First-principles data

Q: What does scalar-relativistic Hartree-Fock give for a pair of neutral Cl and Au atoms in vacuum (energies in the center-of-mass system, collision at zero impact parameter, lowest state found) (remark: not checked against measurements)?
A: The turning-point distance for a collision energy of 1 eV is 1.838 Å, the turning-point distance for a collision energy of 3 eV is 1.745 Å, the turning-point distance for a collision energy of 10 eV is 1.567 Å, the turning-point distance for a collision energy of 30 eV is 1.347 Å, the turning-point distance for a collision energy of 100 eV is 1.077 Å and the turning-point distance for a collision energy of 300 eV is 0.845 Å.